Computed values

r2SCAN+rVV10 predicts that the ligand transfer F* + SiHCl(CH3)2 → H* + SiFCl(CH3)2, which hands H to a top Li atom (originally bonded to 5 F) on LiF(100) (1.18 nm² cell) (remark: the saddle may be that of another motion) has a H-Li separation at the saddle point (bond formed in the reaction) of 1.73 Å, a Si-F separation at the saddle point (bond formed in the reaction) of 1.66 Å, an interatomic Si-H distance in the activated complex (bond cleaved by the reaction) of 3.32 Å, an interatomic F-Li distance in the activated complex (bond cleaved by the reaction) of 2.65 Å and a lower bound on the barrier's imaginary frequency along the reaction coordinate at the transition state of 65 cm-1.